Calculated properties

Q: What does r2SCAN+rVV10 give for the etch step (*O)3Si(OH) + HF(g) → (*O)2SiF(OH) + *OH (HF breaking the Si-O back bond) on amorphous SiO$_{2}$ surface with 4.1 OH nm⁻² (reactant-state bonds at one Si centre: r(Si–O) = 1.60/1.63/1.64/1.64 Å, cell area = 1.45 nm²) (remark: this method missed its lab check on barriers; a higher saddle may lie on the way; one patch of a glass that a learned potential made; one site of one small amorphous model; the surface is metastable, as it has a lower form)?
A: The reaction barrier with respect to the adsorbed reactant is 1.29 eV, the saddle-point energy relative to the separated reactants is 0.63 eV and the energy barrier for the back reaction is 1.81 eV.

Task: estimate the B3LYP-D4/C-PCM result for the aqueous cleavage of the Si-O bond of Si(OSiH3)(CH3)2-OSiH3 (a cluster model of a low-k organosilicate) by H3PO4 (3 further explicit waters, etchant at 1 mol/L, direct path with no adduct) (remark: this method missed its lab check).
Answer: increase in Gibbs energy at 25 °C across the pair of points setting the barrier in ωB97M-V 102.4 kJ/mol

Task: estimate the PBEsol ΔSCF on r2SCAN+rVV10 geometries result for an O atom (in C8H10ORu; bonded to C, and to Ru of the surface) of reacted RuCpEt(CO)2 (split into C8H10ORu (on Ru) and CO (on Ru)) on bare Ru(0001) (coverage 0.99 per nm²) (remark: not checked against measurements; other products may be lower).
Answer: core-level O 1s binding-energy shift (relative to O bonded to C in gaseous RuCpEt(CO)2, after adding the adsorbate-free surface's work function) -2.17 eV

Q: What does r2SCAN-D4//ωB97X-D3(BJ) give for the gas-phase formation of SiH$_{3}$I and BH$_{2}$I from SiH$_{2}$I$_{2}$ and BH$_{3}$ via ligand exchange (remark: not checked against measurements)?
A: The ΔH of reaction at 298 K is -1.3 kJ/mol.